Simulation summary

Calculations on the Al3CHf5(21-30) surface (space group P63/mcm) with r2SCAN yield a specific surface energy of 2.05 J/m².